Computed values

Task: estimate the r²SCAN+rVV10 result for Rb2CaUSe4 (rubidium calcium uranium selenide) in P2/m.
Answer: formation energy from the elements -1.78 eV/atom